First-principles data

* Fe3Ge2Mn3 in Amm2: MACE-MPA-0 (machine-learned potential) shear modulus (Hill average) 58.81 GPa, Young's modulus (Hill average) 146.3 GPa
* AsBi4BrSeTe3 in Cm: PET-OMat-S+D3(BJ) (machine-learned potential) shear modulus (Hill average) 16.03 GPa, Young's modulus (Hill average) 41.55 GPa, highest zone-centre vibration of the computed cell 164.3 cm⁻¹, energy of mixing from Bi4AsTe4Br and Bi4AsSe4Br in the C2/m structure 4.519 meV/atom
* AgBr4Cu3 in P-43m: PET-MAD-S 1.6+D3(BJ) (machine-learned potential) shear modulus (Hill average) 5.17 GPa, Young's modulus (Hill average) 15.00 GPa, highest zone-centre vibration of the computed cell 177.6 cm⁻¹, energy of mixing from AgBr and CuBr in the F-43m structure 7.555 meV/atom, Poisson's ratio (Hill average) 0.449, longitudinal speed of sound in a polycrystal 3.222 km/s
* NbO6Pb2Sc in Amm2: MACE-MPA-0 (machine-learned potential) shear modulus (Hill average) 44.27 GPa, Young's modulus (Hill average) 114.6 GPa
* AgCuIn2Se4 in I-4: DFT-PBE shear modulus (Hill average) 17.38 GPa, Young's modulus (Hill average) 46.64 GPa, energy of mixing from CuInSe2 and AgInSe2 in the I-42d structure 3.832 meV/atom, Poisson's ratio (Hill average) 0.342, longitudinal speed of sound in a polycrystal 3.628 km/s, transverse speed of sound in a polycrystal 1.780 km/s
* IrO8V3 in P2/m: PET-OMat-S (machine-learned potential) (remark: doubtful: it relaxed to a cell whose proportions differ from the given one's by over 8%) shear modulus (Hill average) 103.7 GPa, Young's modulus (Hill average) 269.3 GPa, highest zone-centre vibration of the computed cell 803.5 cm⁻¹
* MgCd2ZnSO3 in Pm: MACE-MPA-0 (machine-learned potential) shear modulus (Hill average) 17.58 GPa, Young's modulus (Hill average) 47.21 GPa, highest zone-centre vibration of the computed cell 486.0 cm⁻¹, energy of mixing from MgCd2ZnO4 and MgCd2ZnS4 in the Amm2 structure 79.98 meV/atom, Poisson's ratio (Hill average) 0.343, longitudinal speed of sound in a polycrystal 3.917 km/s
* Nb5O15Ta in P1: MACE-MPA-0 (machine-learned potential) shear modulus (Hill average) 40.04 GPa, Young's modulus (Hill average) 103.8 GPa, highest zone-centre vibration of the computed cell 872.8 cm⁻¹, energy of mixing from Ta2O5 and Nb2O5 in the Cm structure -4.118 meV/atom, Poisson's ratio (Hill average) 0.296, longitudinal speed of sound in a polycrystal 5.164 km/s
* Cd3CoS2Se2 in Amm2: PET-OMat-S (machine-learned potential) shear modulus (Hill average) 17.61 GPa, Young's modulus (Hill average) 47.37 GPa, highest zone-centre vibration of the computed cell 274.6 cm⁻¹, energy of mixing from Cd3CoS4 and Cd3CoSe4 in the Amm2 structure 4.205 meV/atom, Poisson's ratio (Hill average) 0.345, longitudinal speed of sound in a polycrystal 3.866 km/s
* Mn4Pt5Ni7 in Cmm2: PET-OMat-S (machine-learned potential) shear modulus (Hill average) 89.05 GPa, Young's modulus (Hill average) 226.9 GPa, highest zone-centre vibration of the computed cell 268.4 cm⁻¹
* ScVB2 in Pmn21: PET-OMAD-S (machine-learned potential) shear modulus (Hill average) 148.9 GPa, Young's modulus (Hill average) 348.4 GPa
* Ba2HfZrO6 in P4/mmm: PET-OMat-S (machine-learned potential) shear modulus (Hill average) 95.85 GPa, Young's modulus (Hill average) 238.2 GPa, elastic constant C11 279.3 GPa, elastic constant C12 101.1 GPa, elastic constant C13 82.75 GPa, elastic constant C33 297.6 GPa
* ordered Ta0.75Nb0.25NO in Cm: SevenNet-0 (machine-learned potential) shear modulus (Hill average) 53.01 GPa, Young's modulus (Hill average) 146.1 GPa, Poisson's ratio (Hill average) 0.378
* SnSiC2 in P-4m2: MACE-MPA-0 (machine-learned potential) shear modulus (Hill average) 84.54 GPa, Young's modulus (Hill average) 213.8 GPa, highest zone-centre vibration of the computed cell 692.9 cm⁻¹, energy of mixing from SiC and SnC in the F-43m structure 64.57 meV/atom, Poisson's ratio (Hill average) 0.265, longitudinal speed of sound in a polycrystal 7.037 km/s
* CMo2NTi2 in I-4m2: PET-OMAD-S (machine-learned potential) shear modulus (Hill average) 88.99 GPa, Young's modulus (Hill average) 230.2 GPa, elastic constant C11 417.9 GPa, elastic constant C12 130.0 GPa, elastic constant C13 136.4 GPa, elastic constant C33 179.4 GPa
* MoRuN2 in Pnnm: PET-MAD-S 1.6 (machine-learned potential) shear modulus (Hill average) 126.1 GPa, Young's modulus (Hill average) 330.5 GPa, Poisson's ratio (Hill average) 0.310, longitudinal speed of sound in a polycrystal 6.957 km/s, transverse speed of sound in a polycrystal 3.647 km/s, elastic Debye temperature 566.5 K